Calculations on rhombohedral Fe4 La1 Si2 in R-3m with DFT (r2SCAN) (remark: the magnetic order is undecided) yield a magnetization M of 0.40 μ_B/atom. Calculations on Nb2InSn in P-6m2 with DFT (r2SCAN) yield an average volume per atom of 20.0 Å³/atom. With hybrid DFT (HSE06), we obtain for rhombohedral Be3 Se7 Zn4 in R3 a calculated minimum direct energy gap of 3.47 eV and a bandgap calculated with spin–orbit coupling (SOC) of 3.32 eV. Calculations on triclinic Mo5 O24 Re3 in P1 with r²SCAN+U yield a formation energy of -1.87 eV per atom.